Calculated properties

formula, case, method, remark, energy referenced to the polar state [meV per 4-atom cell]
Janus monolayer Pb2SeTe of SnS type with Pb–Se in the top sublayer and Pb–Te in the bottom sublayer, "in a form with no polar shift, on its own relaxed lattice", PBEsol, not checked against measurements, 0.43
an SnS-type monolayer of GeTe, "in a form with no polar shift, on the polar form's lattice", PBEsol, "not checked against measurements; the gap closes, so it's sensitive to the k-mesh", 12.42
single layer of SnS-type SnS, "at +4% strain along the armchair axis with the other axis held, in a form that is relaxed from a start with the two planes slid opposite ways, and the metals close together between the chalcogens, on the polar form's lattice", r2SCAN, not checked against measurements, 233.81